Calculated properties

At the DFT (r2SCAN) level, RbMnTe2 (I-4m2) shows a density of 4.62 g/cm³, an energy above competing phases of 140 meV/atom, a cohesive energy of 2.88 eV/atom and a states at Fermi level of 0.38 per eV per atom.